Calculated properties

Sc3Ru2Cd in P4/mmm / r²SCAN / ρλ along the worst axis 11.0 ×10⁻¹⁶ Ω m²
orthorhombic HfNb8B12 in #71 / r²SCAN / ρλ along the worst axis 20.4 ×10⁻¹⁶ Ω m²
tetragonal VMo4Cr in #123 / r²SCAN / ρλ along the worst axis 7.52 ×10⁻¹⁶ Ω m²
hexagonal La2CuAl3 in #194 / r²SCAN / ρλ along the worst axis 26.9 ×10⁻¹⁶ Ω m²
Ti5TaC6 in C2/m / r²SCAN / ρλ along the worst axis 15.8 ×10⁻¹⁶ Ω m²
monoclinic In2Hf3Se6 in #12 / r2SCAN+rVV10 / ρλ along the worst axis 235 ×10⁻¹⁶ Ω m²
orthorhombic Ba3Sn9Bi2 in #71 / r²SCAN / ρλ along the worst axis 51.9 ×10⁻¹⁶ Ω m²
tetragonal Rh3PtGa4 in #139 / r²SCAN / ρλ along the worst axis 18.1 ×10⁻¹⁶ Ω m²
CaAg2Zn10 in Fmmm / r²SCAN / ρλ along the worst axis 13.5 ×10⁻¹⁶ Ω m²
hexagonal Sr2CaAu6 in #191 / r²SCAN / ρλ along the worst axis 26.9 ×10⁻¹⁶ Ω m²
monoclinic Cu3Ag in #12 / r²SCAN / ρλ along the worst axis 8.58 ×10⁻¹⁶ Ω m²
hexagonal Tb12Re5C15 in #189 / r²SCAN / ρλ along the worst axis 62.7 ×10⁻¹⁶ Ω m²
tetragonal TaZnGa2 in #123 / r²SCAN / ρλ along the worst axis 9.01 ×10⁻¹⁶ Ω m²
orthorhombic Mg8IrZn2 in #44 / r²SCAN / ρλ along the worst axis 19.9 ×10⁻¹⁶ Ω m²
Zn5Al4 in I4/mmm / r²SCAN / ρλ along the worst axis 6.87 ×10⁻¹⁶ Ω m²
tetragonal Ni3Pt4Sb in #139 / r²SCAN / ρλ along the worst axis 13.5 ×10⁻¹⁶ Ω m² / spin polarization of the current 77 %
tetragonal LaY2Al2 in #127 / r²SCAN / ρλ along the worst axis 30.4 ×10⁻¹⁶ Ω m²
monoclinic Y2CrNiSi2C in #8 / r²SCAN / ρλ along the worst axis 35.8 ×10⁻¹⁶ Ω m² / spin polarization of the current 12 %
orthorhombic SrCaPd2In4 in #38 / r²SCAN / ρλ along the worst axis 23.9 ×10⁻¹⁶ Ω m²
LaRh2SbP in P4/nmm / r²SCAN / ρλ along the worst axis 46.6 ×10⁻¹⁶ Ω m²
WRuP in Pnma / r²SCAN / ρλ along the worst axis 17.1 ×10⁻¹⁶ Ω m²
orthorhombic SrAgGa2Ge in #44 / r²SCAN / ρλ along the worst axis 30.3 ×10⁻¹⁶ Ω m²
Hf2Pd3Zn in P4mm / r²SCAN / ρλ along the worst axis 37.0 ×10⁻¹⁶ Ω m²
tetragonal Au12In3Ga in #123 / r²SCAN / ρλ along the worst axis 10.5 ×10⁻¹⁶ Ω m²
monoclinic Ni6CuAl3 in #11 / r²SCAN / ρλ along the worst axis 21.1 ×10⁻¹⁶ Ω m²
VW2B4 in Immm / r²SCAN / ρλ along the worst axis 15.1 ×10⁻¹⁶ Ω m²
tetragonal Ni12SiSb3 in #123 / r²SCAN / ρλ along the worst axis 19.1 ×10⁻¹⁶ Ω m²
orthorhombic Ag5SiS4 in #59 / r²SCAN / ρλ along the worst axis 144 ×10⁻¹⁶ Ω m²
tetragonal Sc5Ru4Pb in #123 / r²SCAN / ρλ along the worst axis 42.4 ×10⁻¹⁶ Ω m²
monoclinic Ni8Zn2In in #12 / r²SCAN / ρλ along the worst axis 12.6 ×10⁻¹⁶ Ω m² / spin polarization of the current 68 %
YCoC2 in Cc / r²SCAN / ρλ along the worst axis 192 ×10⁻¹⁶ Ω m²
orthorhombic InGa14Bi in #38 / r²SCAN / ρλ along the worst axis 13.4 ×10⁻¹⁶ Ω m²